Simulation summary

an O vacancy near the interface of amorphous Y2O3 on amorphous SiO2 (1.3 Å into the amorphous Y2O3 from interface 1, at a site bonded to 4 Y) was studied in HSE06 hybrid DFT (remark: one site in one model; shallow levels aren't counted; a lower structure may be missing), where its stable charge with the Fermi level at the VBM of amorphous Y2O3 equals 2 e and its stable charge with the Fermi level at the CBM of amorphous Y2O3 equals 0.00 e.